We ran DFT (r2SCAN) on a Zn atom (bonded to 4 O; 3.46 Å from the defect) at an O vacancy (charge +2; the missing O was bonded to 2 In and 2 Zn; nearest metals Zn at 2.2 Å, In at 2.4 Å, In at 2.4 Å, Ga at 3.0 Å and Zn at 3.5 Å) in amorphous InGaZnO4 (remark: not checked against measurements; a learned potential made the glass; includes a lasting rearrangement of the glass; without the cell's charged background, about 0.2 eV higher per unit of positive charge; with the core hole its sign may differ) and found that its initial-state Zn 1s core-level shift (CLS) from the mean Zn binding energy in the defect-free film is 0.27 eV and its ΔEB(Zn 1s, initial state) with respect to the same site in the defect-free cell is -0.08 eV.